Computed values

Calculations on magnesium indium telluride (MgIn2Te4) (R-3m, #166) with HSE06+D3 yield a formation energy of -0.55 eV per atom.
With DFT (r2SCAN), we obtain for K2Ag (I4/mcm) a formation energy of 0.11 eV per atom.